Computed values

β-Si3N4 (P63/m), defect pair of an O interstitial defect and a H interstitial defect, C1-symmetric defect with net charge +1 | PBEsol at r²SCAN's lattice | H···A distance (A = nearest acceptor faced by the defect H, here N) 1.968 Å | d(O–H) at the defect 1.000 Å
wurtzite GaN (P63mc), defect pair of a H interstitial defect and B substituting for Ga, charge +1, Cs symmetry, atom: the defect's H, with 1 N as neighbours | r2SCAN | H···N distance to the nearest acceptor that the N–H bond points toward 2.38 Å | donor–acceptor distance d(N···N) for the closest acceptor faced by N–H 3.24 Å | ∠N–H···N (nearest acceptor faced by N–H) 142 deg